Task: estimate the r²SCAN result for monoclinic SrCa2PbSe4 (space group P2/m).
Answer: ρ 5.079 g/cc, mean NN distance 3.017 Å, unit-cell parameter a 7.440 Å, lattice constant b 4.299 Å, lattice parameter c 7.486 Å and angle between the a and c axes of the conventional cell 109.4 degrees

Task: estimate the AM05 result for Ag2SO2 (space group Fdd2).
Answer: N(E) within ~0.4 eV of E_F 0.478 states/eV per atom